{"compound": "Mo1 Nb1 W3(010) surface", "space_group": "#42", "system": "6.7 Å thick film", "method": "PBEsol", "work function [eV]": 4.8}
{"compound": "Ag2 Sn1 Y2", "space_group": "#127", "method": "MS0", "remark": "doubtful: it includes the strain energy of another functional's geometry", "formation enthalpy [eV atom⁻¹]": -0.6}
{"compound": "Ba2Au6Ge3", "space_group": "P31m", "method": "r2SCAN", "DOS within ~0.4 eV of EF [states/eV per atom]": 0.392}
{"compound": "Al2 As3 Ga2 Sb1", "space_group": "#156", "system": "neutral antisite Sb on the As sublattice (Sb(As)) (next to 1 Al and 3 Ga), 32-atom supercell, elemental reference states", "method": "LAK", "remark": "doubtful: it includes the strain energy of another functional's geometry", "defect formation enthalpy ΔHf [eV]": 0.8}
{"compound": "SrNiGe2", "space_group": "Cmmm", "system": "(100) surface, 4.1 Å film", "method": "PBEsol", "remark": "doubtful: the cells may differ in a second way, such as a distortion that only some of them made, so their differences needn't come from the stated change", "work function [eV]": 3.3}
{"compound": "Mo2 Nb2 S5 Se3", "space_group": "#1", "system": "Sb-for-Se substitution (Sb(Se)) (site 1 of 3), site fraction 1/6", "method": "LDA", "remark": "doubtful: it includes the strain energy of another functional's geometry", "substitution energy E_sub [eV]": 1.6}
{"compound": "WP2", "space_group": "Cmc21", "system": "S substituting for P (4-fold site), 1 in 24", "method": "r2SCAN", "DOS within ~0.4 eV of EF [states/eV per atom]": 0.164}
{"compound": "Cu1 F11 Na1 Zr2", "space_group": "#2", "system": "neutral native Zr interstitial (Zr(i)), calculated in a cell of 30 atoms", "method": "PBEsol", "calculated largest Eg near the Fermi energy [eV]": 1.136, "calculated HOMO-LUMO gap [eV]": 1.136}
{"compound": "Ag2 Au1 Ga1 La4(10-10) surface", "space_group": "#166", "system": "7.6 Å thick film", "method": "r2SCAN", "DOS within ~0.2 eV of EF [states/eV per atom]": 0.941}
{"compound": "Ge1 Mg1 O6 Y2", "space_group": "#148", "system": "neutral vacancy on the Ge sublattice (V(Ge)), 40-atom supercell, elemental reference states", "method": "r2SCAN+rVV10", "defect formation enthalpy ΔHf [eV]": 11.4}
{"compound": "Ag2 Fr1 K1 Te2", "space_group": "#164", "system": "Bi-for-Te substitution (Bi(Te)), site fraction 1/8", "method": "BEEF-vdW", "remark": "doubtful: the moment doesn't fit the electron count, so bands are partly filled on this k-mesh", "total spin magnetic moment of the cell [μB]": 0.556, "largest local magnetic moment (spin contribution) [μB]": 0.114}
{"compound": "Ag2 Co2 Cu1(001) surface", "space_group": "#12", "system": "16.6 Å thick film", "method": "r2SCAN", "DOS within ~0.2 eV of EF [states/eV per atom]": 0.509, "spin polarization around the Fermi energy [%]": -52.19, "largest local magnetic moment (spin contribution) [μB]": 2.045}
{"compound": "Sc4SbTeSe2", "space_group": "P2/m", "method": "HSE06", "formation enthalpy [eV atom⁻¹]": -1.5}
{"compound": "Cu1 F6 Pb1", "space_group": "#148", "method": "PBEsol+DMFT", "calculated energy band gap [eV]": 2.9}
{"compound": "Hf3 Si2(101) surface", "space_group": "#127", "system": "9.6 Å thick film", "method": "rev-vdW-DF2", "remark": "doubtful: it includes the strain energy of another functional's geometry", "E_surf [J m⁻²]": 2.6}
{"compound": "Cd6 S5 Te1(100) surface", "space_group": "#5", "system": "18.9 Å thick film", "method": "HSE06@PBE", "calculated minimum vertical band gap [eV]": 1.899}
{"compound": "CdI2-type HfTe2", "system": "Ru-for-Hf substitution (Ru(Hf)), site fraction 1/9", "method": "HSE12", "DOS within ~0.4 eV of EF [states/eV per atom]": 0.225}
{"compound": "C1 Cr2 N3 Ti2(11-20) surface", "space_group": "#166", "system": "4.4 Å thick film", "method": "PBEsol", "average nearest-neighbour interatomic distance [Å]": 1.979, "film thickness t from the outermost nuclear positions [Å]": 3.090, "shortest interatomic distance [Å]": 1.891}
{"compound": "Cu2 Te3 Ti1", "space_group": "#11", "method": "HSE06+D3(BJ)", "remark": "doubtful", "calculated energy band gap [eV]": 0.4}
{"compound": "As1 Na1 S1 Se1", "space_group": "#9", "method": "HISS", "calculated largest Eg near the Fermi energy [eV]": 1.871, "calculated HOMO-LUMO gap [eV]": 1.871}
{"compound": "Ge3 Si3 V1 W2(110) surface", "space_group": "#107", "system": "4.6 Å thick film", "method": "GAM", "DOS within ~0.2 eV of EF [states/eV per atom]": 0.614}
{"compound": "Mg1 Mn1 Pt1 Rh1(110) surface", "space_group": "#216", "system": "8.6 Å thick film", "method": "LDA", "remark": "doubtful: it includes the strain energy of another functional's geometry", "E_surf [J m⁻²]": 2.0}
{"compound": "D022 VPd3", "space_group": "I4/mmm", "system": "Ag substituting for Pd (site 1 of 2), 1 in 24", "method": "PET-OMat-S (machine-learned potential)", "substitution energy E_sub [eV]": 0.7}
{"compound": "I1 S2 Sb1 Sr1(010) surface", "space_group": "#11", "system": "7.9 Å thick film", "method": "PBEsol", "E_vac − E_CBM [eV]": 3.1}